Formula & System & Theory & Remark & Result \\
\hline
monoclinic ZrO$_{2}$ & Cd on the Zr site, μ$_{tot}$(q = -1) = 1 μB, μ$_{tot}$(q = -2) = 0 μB & HISS & one charge is never the lowest (negative U); the host also self-traps holes; such values missed their lab check & vertical emission energy if radiative (hole capture at charge -2) 0.35 eV; vertical photoionization energy (hole release from charge -1) 3.04 eV \\
hydroxylated m-HfO$_{2}$($\bar{1}$11) surface (OH coverage: 2.3 nm⁻² terminal, 2.3 nm⁻² bridging) & band of the skeletal bend at CH bonded to two C and Ru (mixed with the antisymmetric Ru-C stretch of CH bonded to two C and Ru; 2 modes per cell) at the reacting site after the step O-H* + RuCp2 → O-Ru(C5H5)* + CpH, 1.3 nm² per periodic cell & r2SCAN+rVV10 & such values missed their lab check in r2SCAN+rVV10; the product may have lower forms & harmonic wavenumber (intensity-weighted mean) 598 cm-1; harmonic wavenumber with D in place of H 535 cm-1 \\
(111) SrF$_{2}$ & reaction Sr* + 2 F* + 2 CH3OH(g) → Sr vacancy + Sr(OCH3)2(g) + 2 HF(g) at a top Sr atom (originally bonded to 7 F), 1.29 nm² slab cell & r2SCAN+rVV10 & this method missed its lab check on which materials etch & overall reaction energy per atom removed 8.21 eV \\
stibnite Sb$_{2}$S$_{3}$ & Er on the Sb site, at the 4c position, 5 × S at ⟨d⟩ = 2.70 Å & r2SCAN+rVV10 & - & distance from the Er atom to its nearest neighbour, S (charge +2) 2.67 Å; displacement of the Er atom from the lattice site (charge +2) 0.87 Å; distance from the Er atom to its nearest neighbour, S (charge 0) 2.73 Å; displacement of the Er atom from the lattice site (charge 0) 0.41 Å; distance from the Er atom to its nearest neighbour, S (charge -2) 2.75 Å; displacement of the Er atom from the lattice site (charge -2) 0.40 Å \\
first intermediate in the aqueous cleavage of the Si-O bond of SiF3-OGa(OH)2(H2O) (a cluster model of a silicate of Ga) by H3PO4 & 3 further explicit waters, etchant at 1 mol/L, associative path; at this point: adduct & B3LYP-D4/C-PCM & - & Si-O distance (bond to the leaving group) 1.626 Å \\
α-cristobalite SiO$_{2}$(101) with a single-silanol density of 4.9 nm⁻² & reaction O-SiH3* + iPrOH → O-SiH2(OiPr)* + H2 (co-reactant's ligand exchange; following O-H* + SiH3(NiPr2) → O-SiH3* + HNiPr2; the grafted Si is bonded to one O of the surface), A$_{cell}$ = 1.63 nm² & r2SCAN+rVV10 & - & Si-O distance at the transition state (a bond that the reaction forms) 1.76 Å; H-O distance at the transition state (a bond that the reaction forms) 1.36 Å; H-H distance at the transition state (a bond that the reaction forms) 1.04 Å; O-H distance at the transition state (a bond that the reaction breaks, shorter of two) 1.08 Å; O-H distance at the transition state (a bond that the reaction breaks, longer of two) 1.18 Å; Si-H distance at the transition state (a bond that the reaction breaks) 1.79 Å \\
Sb-doped 2H-WS$_{2}$ (P63/mmc) with 1% of S sites substituted (3.7×10²⁰ cm⁻³) & layered bulk, neutral dopants in a periodic supercell, undoped r2SCAN+rVV10 lattice parameters, without SOC & r2SCAN on r2SCAN+rVV10 geometries & not checked against measurements & Fermi level below the valence band edge 0.248 eV; Fermi level below the conduction band edge 1.360 eV \\
a Ga vacancy with added H near the interface of SiO2 on the polar faces of GaN & 3.3 Å into the GaN from interface 1, the Ga face, (0001), of GaN against SiO2 & HSE06 & one site in one model; a metastable level; a broken-symmetry spin state; this method missed its lab check & transition level above valence band of GaN (+1/0) 0.45 eV \\